Simulation summary

## Ba₅Bi₄ (space group Cmce, #64)
PBEsol results
V/N: 41.4 A^3/atom

## ScBi3Sb2Te9 (space group P3m1)
SevenNet-l3i5+D3(BJ) (machine-learned potential) results
V/N: 32.1 A^3/atom

## Ga₄Al₂PSb₅ (space group P3m1, #156)
PBEsol results
V/N: 27.2 A^3/atom

## NaBa₂O₆Cl (space group Fm3̄m, #225)
PBEsol results
V/N: 12.8 A^3/atom